Calculated properties

1. Ba2Ag4HfZrO8 (P-1): PBEsol (remark: doubtful) direction-averaged hole mass mh (harmonic mean) 1.580 m₀
2. beta-Si3N4 (P63/m), C substituting for N (site 2 of 2), 1 in 16: PBE+D3(BJ) (remark: doubtful: it includes the strain energy of another functional's geometry) ΔE_sub 3.45 eV
3. wurtzite GaP, (112̄0) surface, 5.7 Å thick film: HSE06@PBE electron affinity (EA) 4.34 eV; vs experiment: GaP (cubic, F-43m): electron affinity 4 eV
4. wurtzite AlP (P6₃mc), (112̄0) surface, 3.9 Å thick film: r2SCAN electron affinity (EA) 3.66 eV
5. monoclinic intermetallic Co₂AgCu (Cm), (010) surface, 7.7 Å thick film: vdW-DF-cx computed bandgap 0.00 eV
6. GaAl4P5 (I-4m2): MACE-MPA-0 (machine-learned potential) bulk elastic modulus 93 GPa
7. Sn4S3Se5 (Pm), sheet, 1 layer: PBE+D3(BJ) cleavage energy Ecl 0.34 J/m^2
8. PdNi3Si4 (P21/m), (010) surface, 6.8 Å film: PET-OMat-S (machine-learned potential) specific surface energy 1.51 J/m^2
9. rhombohedral FeMnSSe (R3m), (112̄0) surface, 5.2 Å thick film: HSE06 largest local magnetic moment (spin contribution) 4.014 μB
10. orthorhombic titanium tin oxide (TiSn₃O₈) (C222), neutral Ti on the Sn site (site 1 of 2), relative to the pure elements, supercell of 36 atoms: r2SCAN (remark: doubtful: it includes the strain energy of another functional's geometry) E_f -4.06 eV
11. monoclinic Ba₂SrCdFe₂O₆ (C2/m): vdW-DF-cx mean density of states in a window of roughly ±0.4 eV centred on EF 0.346 states/eV per atom, spin polarization P close to the Fermi level -51.42 %, largest local magnetic moment (spin contribution) 2.889 μB, energy relative to the composition-weighted average of Sr₃CdFe₂O₆ and Ba₃CdFe₂O₆ in their C2/m forms 7.166 meV/atom
12. BeZn2S2Se (Imm2), (010) surface, 22.2 Å film: PBE0@PBE computed bandgap 4.43 eV
13. Pb3CdSn2Te4Se2 (Cmmm): LDA mean density of states in a window of roughly ±0.4 eV centred on EF 0.116 states/eV per atom
14. tetragonal lanthanum aluminum gallium arsenide (La₁₂AlGaAs₂) (I4/mmm): LDA mean density of states in a window of roughly ±0.4 eV centred on EF 1.083 states/eV per atom
15. monoclinic In₆P₂As₃Sb (Cm): r2SCAN average volume per atom 28.6 Å3/atom
16. rhombohedral ordered Cd₀.₂Zn₀.₈Se (R3m): PBE length of lattice vector a 4.114 Å, c-axis lattice parameter 50.71 Å